Computed values

Hg3BeTe4 (P-43m) (temperature: 300) was studied in HSE06, where its lattice thermal conductivity along the most conductive direction at 300 K from the Boltzmann transport equation with HSE06 equals 1.46 W m-1 K-1, its isotopically pure mean κ_L at 300 K (HSE06, BTE) equals 1.46 W m-1 K-1, its 4-phonon scattering normalised by total scattering for heat-transporting modes at 300 K (phonon Boltzmann equation, HSE06 hybrid DFT) equals 29.8 %, its phonon MFP at 50% of cumulative κ_L at 300 K from the HSE06 Boltzmann transport equation equals 56.7 nm, its lattice thermal conductivity κ_a at 300 K (Boltzmann transport, HSE06 hybrid functional) equals 1.46 W m-1 K-1 and its lattice thermal conductivity along the b axis at 300 K from the Boltzmann transport equation with HSE06 equals 1.46 W m-1 K-1.
Within HSE06, ZnIn4P4S (R3m) is found to have a lattice thermal conductivity along the most conductive direction at 300 K from the Boltzmann transport equation with HSE06 of 11.22 W m-1 K-1.
Ag2CuGeO4 (C2/m) (temperature: 300) was studied in HSE06 (remark: without scattering by spins), where its lattice thermal conductivity along the most conductive direction at 300 K from the Boltzmann transport equation with HSE06 equals 22.33 W m-1 K-1, its isotopically pure mean κ_L at 300 K (HSE06, BTE) equals 16.58 W m-1 K-1, its lattice thermal conductivity κ_a at 300 K (Boltzmann transport, HSE06 hybrid functional) equals 18.15 W m-1 K-1, its lattice thermal conductivity along the b axis at 300 K from the Boltzmann transport equation with HSE06 equals 22.33 W m-1 K-1 and its κ_L,c (300 K, BTE, HSE06) equals 7.59 W m-1 K-1.
Within HSE06, BaWN3 (P21/c) is found to have a lattice thermal conductivity along the most conductive direction at 300 K from the Boltzmann transport equation with HSE06 of 3.09 W m-1 K-1.
MgPt3O6 (Cmmm) was studied in HSE06, where its lattice thermal conductivity along the most conductive direction at 300 K from the Boltzmann transport equation with HSE06 equals 44.28 W m-1 K-1.
wurtzite-derived Mg2PN3 (temperature: 300) was studied in HSE06, where its lattice thermal conductivity along the most conductive direction at 300 K from the Boltzmann transport equation with HSE06 equals 32.47 W m-1 K-1, its isotopically pure mean κ_L at 300 K (HSE06, BTE) equals 29.12 W m-1 K-1, its 4-phonon scattering normalised by total scattering for heat-transporting modes at 300 K (phonon Boltzmann equation, HSE06 hybrid DFT) equals 5.8 %, its phonon MFP at 50% of cumulative κ_L at 300 K from the HSE06 Boltzmann transport equation equals 109.1 nm, its lattice thermal conductivity κ_a at 300 K (Boltzmann transport, HSE06 hybrid functional) equals 23.25 W m-1 K-1 and its lattice thermal conductivity along the b axis at 300 K from the Boltzmann transport equation with HSE06 equals 29.45 W m-1 K-1.
Cu2HgSiTe2Se2 (C2) was studied in HSE06, where its lattice thermal conductivity along the most conductive direction at 300 K from the Boltzmann transport equation with HSE06 equals 1.78 W m-1 K-1.
Within HSE06, Mg2NCl (magnesium nitride chloride) (R-3m) is found to have a lattice thermal conductivity along the most conductive direction at 300 K from the Boltzmann transport equation with HSE06 of 11.21 W m-1 K-1.
Within HSE06, Ba2YInTe5 (Cmc2_1) is found to have a lattice thermal conductivity along the most conductive direction at 300 K from the Boltzmann transport equation with HSE06 of 1.70 W m-1 K-1.
Within HSE06, Na2BaGeO4 (I-42m) (temperature: 300) is found to have a lattice thermal conductivity along the most conductive direction at 300 K from the Boltzmann transport equation with HSE06 of 2.27 W m-1 K-1, an isotopically pure mean κ_L at 300 K (HSE06, BTE) of 2.04 W m-1 K-1, a 4-phonon scattering normalised by total scattering for heat-transporting modes at 300 K (phonon Boltzmann equation, HSE06 hybrid DFT) of 15.9 %, a phonon MFP at 50% of cumulative κ_L at 300 K from the HSE06 Boltzmann transport equation of 5.1 nm, a lattice thermal conductivity κ_a at 300 K (Boltzmann transport, HSE06 hybrid functional) of 2.27 W m-1 K-1 and a lattice thermal conductivity along the b axis at 300 K from the Boltzmann transport equation with HSE06 of 2.27 W m-1 K-1.
Within HSE06, Li5NbO5 (C2/m) is found to have a lattice thermal conductivity along the most conductive direction at 300 K from the Boltzmann transport equation with HSE06 of 5.41 W m-1 K-1.
Mg4Te3Se (P-4m2) (temperature: 300) was studied in HSE06, where its lattice thermal conductivity along the most conductive direction at 300 K from the Boltzmann transport equation with HSE06 equals 11.97 W m-1 K-1, its isotopically pure mean κ_L at 300 K (HSE06, BTE) equals 11.86 W m-1 K-1, its 4-phonon scattering normalised by total scattering for heat-transporting modes at 300 K (phonon Boltzmann equation, HSE06 hybrid DFT) equals 15.5 %, its phonon MFP at 50% of cumulative κ_L at 300 K from the HSE06 Boltzmann transport equation equals 119.6 nm, its lattice thermal conductivity κ_a at 300 K (Boltzmann transport, HSE06 hybrid functional) equals 11.97 W m-1 K-1 and its lattice thermal conductivity along the b axis at 300 K from the Boltzmann transport equation with HSE06 equals 11.97 W m-1 K-1.
CoMn2O4 (I41/amd) (temperature: 300) was studied in HSE06 (remark: without scattering by spins), where its lattice thermal conductivity along the most conductive direction at 300 K from the Boltzmann transport equation with HSE06 equals 22.30 W m-1 K-1, its isotopically pure mean κ_L at 300 K (HSE06, BTE) equals 18.99 W m-1 K-1, its lattice thermal conductivity κ_a at 300 K (Boltzmann transport, HSE06 hybrid functional) equals 22.30 W m-1 K-1, its lattice thermal conductivity along the b axis at 300 K from the Boltzmann transport equation with HSE06 equals 22.30 W m-1 K-1 and its κ_L,c (300 K, BTE, HSE06) equals 12.35 W m-1 K-1.
Within HSE06, chalcopyrite magnesium germanium phosphide is found to have a lattice thermal conductivity along the most conductive direction at 300 K from the Boltzmann transport equation with HSE06 of 26.34 W m-1 K-1.
Within HSE06, HgCrTeO6 (P312) (temperature: 300) (remark: without scattering by spins) is found to have a lattice thermal conductivity along the most conductive direction at 300 K from the Boltzmann transport equation with HSE06 of 7.91 W m-1 K-1, an isotopically pure mean κ_L at 300 K (HSE06, BTE) of 5.33 W m-1 K-1, a lattice thermal conductivity κ_a at 300 K (Boltzmann transport, HSE06 hybrid functional) of 7.22 W m-1 K-1, a lattice thermal conductivity along the b axis at 300 K from the Boltzmann transport equation with HSE06 of 5.26 W m-1 K-1 and a κ_L,c (300 K, BTE, HSE06) of 2.87 W m-1 K-1.
Within HSE06, rhombohedral lithium niobate (R3c) (temperature: 300) is found to have a lattice thermal conductivity along the most conductive direction at 300 K from the Boltzmann transport equation with HSE06 of 4.93 W m-1 K-1, an isotopically pure mean κ_L at 300 K (HSE06, BTE) of 4.02 W m-1 K-1, a 4-phonon scattering normalised by total scattering for heat-transporting modes at 300 K (phonon Boltzmann equation, HSE06 hybrid DFT) of 8.5 %, a phonon MFP at 50% of cumulative κ_L at 300 K from the HSE06 Boltzmann transport equation of 10.5 nm, a lattice thermal conductivity κ_a at 300 K (Boltzmann transport, HSE06 hybrid functional) of 3.55 W m-1 K-1 and a lattice thermal conductivity along the b axis at 300 K from the Boltzmann transport equation with HSE06 of 3.55 W m-1 K-1. As measured, it has a thermal conductivity of 4.5 W/(m K) (single crystal, in the basal plane, 300 K).
Within HSE06, wurtzite lanthanum nitride (P6_3mc) is found to have a lattice thermal conductivity along the most conductive direction at 300 K from the Boltzmann transport equation with HSE06 of 46.04 W m-1 K-1.
MgZn2Te3 (Cc) (temperature: 300) was studied in HSE06, where its lattice thermal conductivity along the most conductive direction at 300 K from the Boltzmann transport equation with HSE06 equals 12.87 W m-1 K-1, its isotopically pure mean κ_L at 300 K (HSE06, BTE) equals 12.44 W m-1 K-1, its 4-phonon scattering normalised by total scattering for heat-transporting modes at 300 K (phonon Boltzmann equation, HSE06 hybrid DFT) equals 19.4 %, its phonon MFP at 50% of cumulative κ_L at 300 K from the HSE06 Boltzmann transport equation equals 396.6 nm, its lattice thermal conductivity κ_a at 300 K (Boltzmann transport, HSE06 hybrid functional) equals 12.50 W m-1 K-1 and its lattice thermal conductivity along the b axis at 300 K from the Boltzmann transport equation with HSE06 equals 11.73 W m-1 K-1.
sulvanite Cu3VS4 (P-43m) (temperature: 300) was studied in HSE06, where its lattice thermal conductivity along the most conductive direction at 300 K from the Boltzmann transport equation with HSE06 equals 7.73 W m-1 K-1, its isotopically pure mean κ_L at 300 K (HSE06, BTE) equals 7.81 W m-1 K-1, its 4-phonon scattering normalised by total scattering for heat-transporting modes at 300 K (phonon Boltzmann equation, HSE06 hybrid DFT) equals 16.2 %, its phonon MFP at 50% of cumulative κ_L at 300 K from the HSE06 Boltzmann transport equation equals 209.4 nm, its lattice thermal conductivity κ_a at 300 K (Boltzmann transport, HSE06 hybrid functional) equals 7.73 W m-1 K-1 and its lattice thermal conductivity along the b axis at 300 K from the Boltzmann transport equation with HSE06 equals 7.73 W m-1 K-1.
Within HSE06, Cu2GaBS4 (I-4) (temperature: 300) is found to have a lattice thermal conductivity along the most conductive direction at 300 K from the Boltzmann transport equation with HSE06 of 6.15 W m-1 K-1, an isotopically pure mean κ_L at 300 K (HSE06, BTE) of 6.01 W m-1 K-1, a 4-phonon scattering normalised by total scattering for heat-transporting modes at 300 K (phonon Boltzmann equation, HSE06 hybrid DFT) of 10.2 %, a phonon MFP at 50% of cumulative κ_L at 300 K from the HSE06 Boltzmann transport equation of 126.8 nm, a lattice thermal conductivity κ_a at 300 K (Boltzmann transport, HSE06 hybrid functional) of 5.83 W m-1 K-1 and a lattice thermal conductivity along the b axis at 300 K from the Boltzmann transport equation with HSE06 of 5.83 W m-1 K-1.
PbSb2O6-type CaSb2O6 (P-31m) (temperature: 300) was studied in HSE06, where its lattice thermal conductivity along the most conductive direction at 300 K from the Boltzmann transport equation with HSE06 equals 16.89 W m-1 K-1, its isotopically pure mean κ_L at 300 K (HSE06, BTE) equals 13.26 W m-1 K-1, its 4-phonon scattering normalised by total scattering for heat-transporting modes at 300 K (phonon Boltzmann equation, HSE06 hybrid DFT) equals 4.9 %, its phonon MFP at 50% of cumulative κ_L at 300 K from the HSE06 Boltzmann transport equation equals 45.4 nm, its lattice thermal conductivity κ_a at 300 K (Boltzmann transport, HSE06 hybrid functional) equals 16.89 W m-1 K-1 and its lattice thermal conductivity along the b axis at 300 K from the Boltzmann transport equation with HSE06 equals 16.89 W m-1 K-1.
Within HSE06, Ba2SrThTe7 (Imm2) (temperature: 300) is found to have a lattice thermal conductivity along the most conductive direction at 300 K from the Boltzmann transport equation with HSE06 of 0.53 W m-1 K-1, an isotopically pure mean κ_L at 300 K (HSE06, BTE) of 0.46 W m-1 K-1, a 4-phonon scattering normalised by total scattering for heat-transporting modes at 300 K (phonon Boltzmann equation, HSE06 hybrid DFT) of 19.3 %, a phonon MFP at 50% of cumulative κ_L at 300 K from the HSE06 Boltzmann transport equation of 7.6 nm, a lattice thermal conductivity κ_a at 300 K (Boltzmann transport, HSE06 hybrid functional) of 0.53 W m-1 K-1 and a lattice thermal conductivity along the b axis at 300 K from the Boltzmann transport equation with HSE06 of 0.40 W m-1 K-1.
Within HSE06, wurtsalt ZnZrN2 is found to have a lattice thermal conductivity along the most conductive direction at 300 K from the Boltzmann transport equation with HSE06 of 9.47 W m-1 K-1.
Ca2GeO4 (calcium orthogermanate) (P-3m1) was studied in HSE06, where its lattice thermal conductivity along the most conductive direction at 300 K from the Boltzmann transport equation with HSE06 equals 6.57 W m-1 K-1.
Within HSE06, CN (Pnnm) is found to have a lattice thermal conductivity along the most conductive direction at 300 K from the Boltzmann transport equation with HSE06 of 962.71 W m-1 K-1.
Within HSE06, K2HfTe3 (C2/m) is found to have a lattice thermal conductivity along the most conductive direction at 300 K from the Boltzmann transport equation with HSE06 of 0.84 W m-1 K-1 and a HSE06 gain in phonon thermal conductivity at 300 K on removing isotope scattering of 0.36 %.
LiAlSe2 (lithium aluminum selenide) (Pna2_1) was studied in HSE06, where its lattice thermal conductivity along the most conductive direction at 300 K from the Boltzmann transport equation with HSE06 equals 9.52 W m-1 K-1.
Mg2ZnAs2 (P3m1) (temperature: 300) was studied in HSE06, where its lattice thermal conductivity along the most conductive direction at 300 K from the Boltzmann transport equation with HSE06 equals 1.99 W m-1 K-1, its isotopically pure mean κ_L at 300 K (HSE06, BTE) equals 1.75 W m-1 K-1, its 4-phonon scattering normalised by total scattering for heat-transporting modes at 300 K (phonon Boltzmann equation, HSE06 hybrid DFT) equals 11.9 %, its phonon MFP at 50% of cumulative κ_L at 300 K from the HSE06 Boltzmann transport equation equals 7.7 nm, its lattice thermal conductivity κ_a at 300 K (Boltzmann transport, HSE06 hybrid functional) equals 1.99 W m-1 K-1 and its lattice thermal conductivity along the b axis at 300 K from the Boltzmann transport equation with HSE06 equals 1.99 W m-1 K-1.
Within HSE06, Ag2HgGeTe4 (I-42m) (temperature: 300) (remark: k-mesh untested) is found to have a lattice thermal conductivity along the most conductive direction at 300 K from the Boltzmann transport equation with HSE06 of 0.88 W m-1 K-1, an isotopically pure mean κ_L at 300 K (HSE06, BTE) of 0.89 W m-1 K-1, a lattice thermal conductivity κ_a at 300 K (Boltzmann transport, HSE06 hybrid functional) of 0.88 W m-1 K-1, a lattice thermal conductivity along the b axis at 300 K from the Boltzmann transport equation with HSE06 of 0.88 W m-1 K-1 and a κ_L,c (300 K, BTE, HSE06) of 0.87 W m-1 K-1.
CaAl2P2 (P63/mmc) was studied in HSE06, where its lattice thermal conductivity along the most conductive direction at 300 K from the Boltzmann transport equation with HSE06 equals 17.72 W m-1 K-1.
Within HSE06, HfPS (Immm) (temperature: 300) (remark: without scattering by electrons; metallic, and in good metals electrons carry most of the heat; the lattice part leaves out scattering by electrons, so may be too high) is found to have a lattice thermal conductivity along the most conductive direction at 300 K from the Boltzmann transport equation with HSE06 of 21.47 W m-1 K-1, an isotopically pure mean κ_L at 300 K (HSE06, BTE) of 19.14 W m-1 K-1, a lattice thermal conductivity κ_a at 300 K (Boltzmann transport, HSE06 hybrid functional) of 21.22 W m-1 K-1, a lattice thermal conductivity along the b axis at 300 K from the Boltzmann transport equation with HSE06 of 21.47 W m-1 K-1 and a κ_L,c (300 K, BTE, HSE06) of 13.49 W m-1 K-1.
Mg2In2SeS4 (P-3m1) (temperature: 300) was studied in HSE06+D3, where its lattice thermal conductivity along the most conductive direction at 300 K from the Boltzmann transport equation with HSE06 equals 10.34 W m-1 K-1, its isotopically pure mean κ_L at 300 K (HSE06, BTE) equals 7.70 W m-1 K-1, its 4-phonon scattering normalised by total scattering for heat-transporting modes at 300 K (phonon Boltzmann equation, HSE06 hybrid DFT) equals 10.9 %, its phonon MFP at 50% of cumulative κ_L at 300 K from the HSE06 Boltzmann transport equation equals 47.0 nm, its lattice thermal conductivity κ_a at 300 K (Boltzmann transport, HSE06 hybrid functional) equals 10.34 W m-1 K-1 and its lattice thermal conductivity along the b axis at 300 K from the Boltzmann transport equation with HSE06 equals 10.34 W m-1 K-1.